## I-transfer step from adsorbed SiH₃I to the Mo(111) surface, SiH₃I* → SiH₃* + I*
rev-vdW-DF2 results
remark: this method missed its lab check; it probably has a faster way to split; no saddle, as the path falls straight to the products; a reactant or product has no intact minimum
top of the proposed energy profile, with the gas-phase reactant as the zero of energy: -2.33 eV

## the reaction SiBrCl3* → SiCl3* + Br* on Si/Ti-terminated C54-TiSi2(131) (axes a < b < c)
RPBE//rev-vdW-DF2 results
remark: no saddle was found on the path; the top lies below the separated reactants or products
top of the proposed energy profile, with the gas-phase reactant as the zero of energy: 0.12 eV

## the reaction Br2* → 2 Br* on Si-terminated tetragonal WSi2(112)
RPBE//rev-vdW-DF2 results
remark: no saddle, as the path falls straight to the products; a reactant or product has no intact minimum
top of the proposed energy profile, with the gas-phase reactant as the zero of energy: -1.78 eV

## the reaction Al(CH3CH(CH2)CH3)2(CH2CHCH2)* → Al(CH3CH(CH2)CH3)2* + CH2CHCH2* on Al/Co-terminated CoAl(110)
optB88-vdW//rev-vdW-DF2 results
remark: the same calculation in rev-vdW-DF2 missed its lab check; no saddle, as the path falls straight to the products
top of the proposed energy profile, with the gas-phase reactant as the zero of energy: -2.97 eV

## H-transfer step from adsorbed SiH₂F₂ to the Ru(0001) surface, SiH₂F₂* → SiHF₂* + H*
RPBE//rev-vdW-DF2 results
remark: it probably has a faster way to split; no saddle was found on the path; a reactant or product has no intact minimum
top of the proposed energy profile, with the gas-phase reactant as the zero of energy: 0.16 eV

## N₂H₄* dissociation to 2 NH₂* on Ir(111) pre-covered with 13.6 F atoms/nm², surface cell area 1.03 nm²
rev-vdW-DF2 results
remark: this method missed its lab check on clean surfaces' barriers; any barrier to entering the layer is left out; no saddle, and the path may rise further
top of the proposed energy profile, with the gas-phase reactant as the zero of energy: -3.69 eV

## reaction Al(CH3)2(Cp)* → Al(CH3)(Cp)* + CH3* on Al-terminated Al3Ti(110)
optB88-vdW//rev-vdW-DF2 results
remark: the same calculation in rev-vdW-DF2 missed its lab check; no saddle was found on the path; a reactant or product has no intact minimum
top of the proposed energy profile, with the gas-phase reactant as the zero of energy: -1.15 eV

## Cl-transfer step from adsorbed ZnCl₂ to the W(110) surface, ZnCl₂* → ZnCl* + Cl*
r²SCAN+rVV10//rev-vdW-DF2 results
remark: the same calculation in rev-vdW-DF2 missed its lab check; no saddle was found on the path; a reactant or product has no intact minimum
top of the proposed energy profile, with the gas-phase reactant as the zero of energy: -2.49 eV

## bond-breaking step that turns adsorbed Si₃H₈ into adsorbed SiH₃SiHSiH₃ plus hydrogen adatom on Co/Si-terminated CoSi(100)
rev-vdW-DF2 results
remark: this method missed its lab check; it probably has a faster way to split; no saddle was found on the path
top of the proposed energy profile, with the gas-phase reactant as the zero of energy: -3.18 eV

## the reaction Rh(CH2CHCH2)3* → Rh(CH2CHCH2)2* + CH2CHCH2* on Rh(111) precovered with 5.7 NH per nm², 1.57 nm² cell
r²SCAN+rVV10//rev-vdW-DF2 results
remark: the same calculation in rev-vdW-DF2 missed its lab check on clean surfaces' barriers; any barrier to entering the layer is left out; no saddle, and the path may rise further; the slab's lower magnetic state isn't used
top of the proposed energy profile, with the gas-phase reactant as the zero of energy: -0.21 eV

## H-transfer step from adsorbed SiH₂Cl₂ to the Co(0001) surface, SiH₂Cl₂* → SiHCl₂* + H*
r²SCAN+rVV10//rev-vdW-DF2 results
remark: the same calculation in rev-vdW-DF2 missed its lab check; it probably has a faster way to split; no saddle was found on the path; a reactant or product has no intact minimum; further bonds break past the saddle
top of the proposed energy profile, with the gas-phase reactant as the zero of energy: -0.40 eV

## reaction Al(CH3CH(CH2)CH3)3* → Al(CH3CH(CH2)CH3)2* + CH3CH(CH2)CH3* on Al-terminated θ-CuAl2(001) precovered with 2.7 CH3CH(CH2)CH3 per nm², surface cell area 1.83 nm²
r²SCAN+rVV10//rev-vdW-DF2 results
remark: the same calculation in rev-vdW-DF2 missed its lab check on clean surfaces' barriers; the layer rearranges into a higher form than its reference, and a lower one may exist; the search may have missed a lower arrangement of the layer; no saddle, as the path falls straight to the products
top of the proposed energy profile, with the gas-phase reactant as the zero of energy: -1.12 eV

## AlI₃(ads) → AlI₂(ads) + I(ads) on Al-terminated γ-TiAl(110)
optB88-vdW//rev-vdW-DF2 results
remark: the same calculation in rev-vdW-DF2 missed its lab check; it probably has a faster way to split; no saddle was found on the path; a reactant or product has no intact minimum
top of the proposed energy profile, with the gas-phase reactant as the zero of energy: -2.27 eV

## the reaction Zn(Me-amd)(C2H5)* → Zn(C2H5)* + Me-amd* on Cu(111), Me-amd: N,N'-dimethylacetamidinate
optB88-vdW//rev-vdW-DF2 results
remark: the same calculation in rev-vdW-DF2 missed its lab check; no saddle, as the path falls straight to the products; a reactant or product has no intact minimum
top of the proposed energy profile, with the gas-phase reactant as the zero of energy: -2.01 eV

## Cl₂(a) → 2 Cl(a) step on a CoSi₂(111) slab with Si termination
optB88-vdW//rev-vdW-DF2 results
remark: the same calculation in rev-vdW-DF2 missed its lab check; no saddle, as the path falls straight to the products; a reactant or product has no intact minimum
top of the proposed energy profile, with the gas-phase reactant as the zero of energy: -0.46 eV

## the reaction Al(C2H5)3* → Al(C2H5)2* + C2H5* on Al/Ni-terminated NiAl(110) precovered with 22.4 Ni per nm², 0.94 nm² cell
RPBE//rev-vdW-DF2 results
remark: the surface itself rearranges; the program warned about an electronic state; the layer rearranges into a lower form than its reference; no saddle was found on the path; a reactant or product has no intact minimum; further bonds break past the saddle
top of the proposed energy profile, with the gas-phase reactant as the zero of energy: -1.55 eV
peak energy shift ΔE_peak vs. the clean surface (proposed path, gas-referenced energies): -1.97 eV

## elementary step *HCl → *Cl + *H on the Hf/N-terminated (100) surface of HfN
r²SCAN+rVV10//rev-vdW-DF2 results
remark: the same calculation in rev-vdW-DF2 missed its lab check; probably too high; no saddle, as the path falls straight to the products; a reactant or product has no intact minimum
top of the proposed energy profile, with the gas-phase reactant as the zero of energy: -0.52 eV

## elementary step *SiBrCl₃ → *SiBrCl₂ + *Cl over Sc/Si-terminated ScSi(010) (lattice parameters ordered c < a < b)
r²SCAN+rVV10//rev-vdW-DF2 results
remark: the same calculation in rev-vdW-DF2 missed its lab check; it probably has a faster way to split; no saddle, as the path falls straight to the products; a reactant or product has no intact minimum
top of the proposed energy profile, with the gas-phase reactant as the zero of energy: -0.43 eV

## splitting of Al(CH₃)₃* into Al(CH₃)₂* and CH₃* on the aluminum-terminated (100) face of RuAl already carrying 22.3 adsorbed ruthenium atoms per square nanometer, surface cell area 1.07 nm²
r²SCAN+rVV10//rev-vdW-DF2 results
remark: the same calculation in rev-vdW-DF2 missed its lab check on clean surfaces' barriers; the program warned about an electronic state; the layer is metastable; no saddle was found on the path
top of the proposed energy profile, with the gas-phase reactant as the zero of energy: -3.83 eV
peak energy shift ΔE_peak vs. the clean surface (proposed path, gas-referenced energies): -3.24 eV